tetragonal AlInP₂(100) [zincblende (110)]/orthorhombic antiperovskite Ca₃AsN(100) junction by r²SCAN+rVV10 with HSE06 band edges → band offset VBM(AlInP₂) − VBM(Ca₃AsN) 0.419 eV, band offset CBM(AlInP₂) − CBM(Ca₃AsN) 0.975 eV
t-ZrO₂(001)/trigonal Te(10-10) junction by r²SCAN+rVV10 with HSE06 band edges → band offset VBM(ZrO₂) − VBM(Te) -3.48 eV, band offset CBM(ZrO₂) − CBM(Te) 1.80 eV
trigonal ThCu₂P₂(0001)/cubic Si(111) junction by r²SCAN+rVV10 with HSE06 band edges → band offset VBM(ThCu₂P₂) − VBM(Si) 0.541 eV, band offset CBM(ThCu₂P₂) − CBM(Si) -0.225 eV
antifluorite K₂Te(110)/cubic CsCl(110) junction by r²SCAN+rVV10 with HSE06 band edges → band offset VBM(K₂Te) − VBM(CsCl) 2.90 eV, band offset CBM(K₂Te) − CBM(CsCl) -0.909 eV